Calculated properties

| Formula | Case | Theory | Remark | Diffusivity activation energy (E_a) [eV] |
|---|---|---|---|---|
| additional Cl atom in a-TaN | mean over cells, without zero-point energy | r²SCAN | not checked against measurements; an unconverged hop may be higher; a most stable site has a host atom moved to another place, and a lower one may have been missed; the glass itself settled at a site, which makes this unsure; the glass itself settled at a saddle, which makes this unsure; leaves out a cell with no converged saddle; for H in metallic glasses such barriers are mostly above the measured ones; a learned potential made the glass | 4.66 |